At the rev-vdW-DF2 level, solid Hf(C6H7N2)2(NMe2)2 (C6H7N2 has SMILES CN=c1cccc[n-]1) (molecular crystal, space group Fdd2, 2 formula units per primitive cell, hypothetical packing copied from the Ti analogue) shows a mean Hf-N bond length of 2.197 Å, a shortest intermolecular C-H contact of 2.71 Å, a shortest intermolecular H-H contact of 2.16 Å and a shortest intermolecular N-H contact of 2.85 Å. At the rev-vdW-DF2 level, solid Hf(C14H20NSi2)(NMe2) (C14H20NSi2 has SMILES C[Si](C)([N-][Si](C)(C)[c-]1cccc1)[c-]1cccc1) (molecular crystal, space group P21/c, 4 formula units per primitive cell, hypothetical packing copied from the Zr analogue) shows a mean Hf-N bond length of 2.110 Å, a mean Hf-C bond length of 2.520 Å, a shortest intermolecular C-H contact of 2.68 Å, a shortest intermolecular H-H contact of 2.11 Å and a shortest intermolecular C-C contact of 3.51 Å.